Calculated properties

Mo(N3)2 (space group P-3m1) | PBEsol | cell volume per atom: 11.9 A^3/atom
CoCu$_2$GeAs$_3$ (space group Imm2, no. 44) | r2SCAN+rVV10 | cell volume per atom: 18.1 A^3/atom
VS (space group P6$_3$/mmc, no. 194) | r2SCAN | E$_f$: -1.32 eV/atom; vs measured: formation enthalpy -188 kJ/mol (B8, 298 K)
NiTeO$_3$ (space group Pnma, no. 62) | r2SCAN+U | mass loss as O$_2$ in the first decomposition step: 13.7 %
Mn$_2$IrAl (space group Pmn2$_1$, no. 31) | r2SCAN | calculated density: 9.82 g/cm^3 | energy above the convex hull of competing phases: -24 meV atom⁻¹ | cohesive energy: 4.87 eV/atom | density of states at the Fermi level: 0.44 per eV per atom
In$_2$Ga$_4$O$_9$ (space group P$\bar{3}$c1, no. 165) | evGW0 from r2SCAN | minimum vertical QP gap in eigenvalue-only self-consistent GW with fixed W (evGW0): 4.46 eV
ZrMo2O6 (space group P21/c) | r2SCAN | cell volume per atom: 11.5 A^3/atom
InGaSe$_3$ (space group R3m, no. 160) | r2SCAN+rVV10 | cell volume per atom: 25.5 A^3/atom
V$_9$Os$_3$Ir$_2$B$_{22}$(0001) surface (space group P$\bar{6}$m2, no. 187) | r2SCAN | γ$_{surf}$: 3.01 J/m2
VO$_2$(B) | r2SCAN | calculated bandgap of the Li-filled structure: 0.00 eV
Ca$_5$CdNiSe$_7$ (space group R3m, no. 160) | r2SCAN | E$_f$: -1.74 eV/atom
Ca$_2$Fe$_2$TaN$_5$ (space group P2$_1$/c, no. 14) | r2SCAN | magnetic moment: 0.00 μ_B/atom